Computed values

- ordered K₃AuI₀.₅Cl₁.₅ in No. 12: r²SCAN+rVV10 dNN(K–Cl) 3.10 angstrom, dNN(K–Au) 3.28 angstrom, dNN(K–I) 3.39 angstrom
- Ta₂Mn₃Fe in No. 194: r2SCAN formation energy -0.08 eV/atom
- C16H34Cu2N8O2PtS4 in P-1: r²SCAN+rVV10 electron mass 10° off the [11̄0] direction 11 m_0
- NdRu2B2 in Fddd: r2SCAN principal EFG component Vzz at the Ru site 12.0 ×10²¹ V/m², EFG asymmetry parameter η at the Ru site 0.58, absolute value of the nuclear quadrupole coupling constant of ruthenium 133 MHz, position of the highest-frequency peak in the ruthenium NQR spectrum 37.8 MHz, principal EFG component Vzz at the B site -1.13 ×10²¹ V/m², EFG asymmetry parameter η at the B site 0.70
- Ba4RhGa3 in Pmm2: r2SCAN ε″ (interband, 0.5 eV) 42, ε″ (interband, 0.75 eV) 28, ε″ (interband, 1 eV) 20, ε″ (interband, 1.25 eV) 19, ε″ (interband, 1.5 eV) 14, ε″ (interband, 2 eV) 15
- TiCrIrGa in No. 216: r2SCAN absolute local spin moment on Ti including SOC 0.19 μB
- Sc₂Co₅GeB₂ in No. 127: r2SCAN Sc 3d electron count per atom (filled states) 2.0, normalized first moment of the occupied Sc 3d projected density of states about EF -2.66 eV, Co 3d electron count per atom (filled states) 7.9, normalized first moment of the occupied Co 3d projected density of states about EF -2.12 eV, Ge 4s electron count per atom (filled states) 1.4, normalized first moment of the occupied Ge 4s projected density of states about EF -9.75 eV
- Tl₃Ca₂NpSe₆ in No. 12: r²SCAN+rVV10 electron DOS mass mde 6.9 m_0, NC (300 K) 4.5e+20 cm^-3, spacing of the two lowest conduction bands in the spin channel of the CBM 0.00 eV, hole effective mass mp* 0.65 m_0, valence band DOS mass 0.73 m_0, Nv at 300 K 1.6e+19 cm^-3
- Cs₄Mg₂PbSn in No. 38: r2SCAN dNN(Mg–Sn) 2.79 angstrom, dNN(Mg–Pb) 2.83 angstrom, shortest Cs–Cs distance 4.08 angstrom
- SrZnP2 in Pnma: r2SCAN (remark: metallic, and in good metals electrons carry most of the heat) bulk/shear modulus ratio 1.51, speed of longitudinal sound waves 5.14 km s⁻¹, transverse acoustic velocity 3.05 km s⁻¹, average sound velocity 3.37 km s⁻¹, Debye temperature TD 364 K, lower limit of lattice thermal conductivity 0.82 W/(m K)
- Ca₈As₅H in No. 82: r²SCAN+rVV10 shifted to the HSE06 gap calculated E_onset − Eg 0.30 eV, threshold energy for direct absorption of 10 per micrometer 2.62 eV, direct absorption coefficient at 589 nm 0.00 per μm, limiting efficiency of a 0.5-micrometre-thick solar cell based on the direct absorption spectrum 14.4 %
- tysonite-type bismuth trifluoride: r²SCAN shifted to the HSE06 gap long-wavelength refractive index 1.88, ε∞ 3.52, index of refraction at 589 nm 1.91, long-wavelength birefringence 0.009, Δn at 589 nm 0.010, Abbe number 42; vs observed: BiF3 (cubic, Fm-3m): refractive index 1.74 (at 589 nm)
- PuSbTe in No. 129: r²SCAN+rVV10 net spin moment 0.00 μ_B/atom
- ordered ScRu₂Ga₀.₅Al₀.₅ in No. 123: r2SCAN formation energy -0.53 eV/atom
- Rh₅Ir₄Pt in No. 123: r2SCAN Rh 4d electron count per atom (filled states) 8.1, normalized first moment of the occupied Rh 4d projected density of states about EF -3.32 eV, Ir 5d electron count per atom (filled states) 7.8, normalized first moment of the occupied Ir 5d projected density of states about EF -3.77 eV, Pt 5d electron count per atom (filled states) 8.8, normalized first moment of the occupied Pt 5d projected density of states about EF -3.72 eV
- Ba2GaAl4Ge3 in P-4m2: r2SCAN dNN(Al–Ge) 2.66 angstrom, dNN(Ga–Al) 2.66 angstrom, dNN(Ba–Ga) 3.43 angstrom
- LiPb₂MnO₆ in No. 146: r2SCAN mean Mn spin moment together with the spin it induces in its surroundings 2.18 μB
- Ca₂LaCo₄Ga₂ in No. 12: r2SCAN (remark: metallic, and in good metals electrons carry most of the heat) bulk/shear modulus ratio 2.40, speed of longitudinal sound waves 4.28 km s⁻¹, transverse acoustic velocity 2.22 km s⁻¹, average sound velocity 2.48 km s⁻¹, Debye temperature TD 275 K, lower limit of lattice thermal conductivity 0.67 W/(m K)
- C₁₁H₉BrN₂O₂ in No. 2: r²SCAN+rVV10 principal EFG component Vzz at the Br site 72.3 ×10²¹ V/m², EFG asymmetry parameter η at the Br site 0.08, absolute value of the nuclear quadrupole coupling constant of bromine 540 MHz, position of the highest-frequency peak in the bromine NQR spectrum 270 MHz
- MgCdS2 in Pmn21: r2SCAN formation energy -1.15 eV/atom
- AsSCl in No. 14: r²SCAN+rVV10 shifted to the HSE06 gap long-wavelength refractive index 2.35, ε∞ 5.50, index of refraction at 589 nm 2.47, long-wavelength birefringence 0.176, Δn at 589 nm 0.232, Abbe number 14
- Cs₂MgS₂ in No. 72: HSE06 calculated minimum vertical gap between the valence and conduction bands 4.13 eV, calculated energy gap including spin-orbit interaction 3.85 eV
- LaCu4Ga6 in P-6m2: r2SCAN principal EFG component Vzz at the La site -6.18 ×10²¹ V/m², EFG asymmetry parameter η at the La site 0.00, absolute value of the nuclear quadrupole coupling constant of lanthanum 30.8 MHz, position of the highest-frequency peak in the lanthanum NQR spectrum 6.59 MHz
- La₅GeBi₄ in No. 87: r²SCAN+rVV10 average volume of lanthanum atoms by Bader partitioning 25.2 Å³, average volume of germanium atoms by Bader partitioning 40.5 Å³, average volume of bismuth atoms by Bader partitioning 46.2 Å³
- CaMg₈Cu₄ in No. 139: r2SCAN formation energy -0.06 eV/atom
- ZnAl₂ in No. 164: r2SCAN real permittivity ε′ at 633 nm -46, imaginary relative permittivity (2nk) at 633 nm 28
- La₆In₅Sb in No. 71: r2SCAN hyperbolic bandwidth 0.00 eV, mean imaginary dielectric constant ε₂ due to interband transitions at wavelengths of 800 to 2500 nm 33
- Tl₂LaCu₃F₁₂ in No. 2: r²SCAN+U La 4f electron count per atom (filled states) 0.2, occupied La 4f band center relative to the valence band maximum -3.04 eV, Cu 3d electron count per atom (filled states) 9.0, occupied Cu 3d band center relative to the valence band maximum -3.95 eV, F 2p electron count per atom (filled states) 5.6, occupied F 2p band center relative to the valence band maximum -3.24 eV
- ordered Hf₀.₈₇₅Zr₀.₁₂₅O₂ in No. 119: r2SCAN avg. Bader charge (Hf) 2.74 e, avg. Bader charge (Zr) 2.70 e, avg. Bader charge (O) -1.37 e
- Sr₆Nb₂O₁₁ in No. 1: r2SCAN electron mass 6° off the [11̄1̄] direction 1.7 m_0, electron mass 19° off the [110] direction 2.0 m_0, electron effective mass at 22° from the b axis 2.6 m_0
- CuGeP₂ in No. 122: r2SCAN worst-axis ρ0λ 14.5 ×10⁻¹⁶ Ω m²
- Zr₆NiPb₂ in No. 189: r2SCAN ε″ (interband, 0.5 eV) 51, ε″ (interband, 0.75 eV) 32, ε″ (interband, 1 eV) 22, ε″ (interband, 1.25 eV) 28, ε″ (interband, 1.5 eV) 25, ε″ (interband, 2 eV) 18